Simulation summary

| formula | theory | remark | thermodynamic threshold (T = 0 K) [eV] |
|---|---|---|---|
| gas-phase dissociative ionization e⁻ + AlMe2(tBu) → AlMe2⁺ + tBu + 2 e⁻ | PBE0-D3(BJ)//ωB97X-D3(BJ) | not checked against measurements | 8.92 |
| the gas-phase ion-pair formation e⁻ + GaMe3(SMe2) → GaMe2(SMe2)⁺ + CH3⁻ + e⁻ | B2GP-PLYP-D3(BJ)//ωB97X-D3(BJ) | not checked against measurements | 8.16 |
| gas-phase ion-pair formation e⁻ + SiCl2(SMe) → SiCl2⁺ + SMe⁻ + e⁻ | r2SCAN-D4//ωB97X-D3(BJ) | not checked against measurements | 9.77 |
| process e⁻ + Pb(OH)₂ → Pb(OH) + OH⁻ (dissociative attachment, gas phase) | B2GP-PLYP-D3(BJ)//ωB97X-D3(BJ) | not checked against measurements | 1.67 |
| gas-phase dissociative ionization e⁻ + AlH2(NEt2) → AlH2⁺ + NEt2 + 2 e⁻ | PBE0-D3(BJ)//ωB97X-D3(BJ) | not checked against measurements | 11.00 |
| the gas-phase dissociative ionization e⁻ + Co(CO)(NO)(PH3) → Co(CO)(NO)⁺ + PH3 + 2 e⁻ | PBE0-D3(BJ)//ωB97X-D3(BJ) | not checked against measurements | 8.63 |
| gas-phase ion-pair formation e⁻ + ReO2(NMe2) → ReO(NMe2)⁺ + O⁻ + e⁻ | PBE0-D3(BJ)//ωB97X-D3(BJ) | not checked against measurements | 12.99 |
| the gas-phase dissociative electron attachment e⁻ + PH2Et → PH2⁻ + C2H5 | ωB97M-V//ωB97X-D3(BJ) | not checked against measurements | 1.74 |